{"formula": "orthorhombic OsAs2(010) on tetragonal Si3Ge(210) [diamond structure (310)]", "xc": "r²SCAN+rVV10", "ideal work of separation (W_sep) [J m-2]": 1.94, "smallest cross-interface atomic separation [Å]": 2.38, "interface dipole [eV]": -0.158}